Computed values

compound	case	theory	remark	minimum principal value of the onsite force-constant tensor Φii of the erbium atom [eV/Å²]	intermediate principal value of the onsite force-constant tensor Φii of the erbium atom [eV/Å²]	on-site IFC of Er (stiffest axis) [eV/Å²]
GaSb-I	Er-on-Ga substitution, neutral, Er relaxed off-center, resembling a vacancy-interstitial pair	PBEsol	from a small supercell, whose images affect the defect strongly; the host's gap nearly or wholly closes in this functional	6.2	8.0	8.0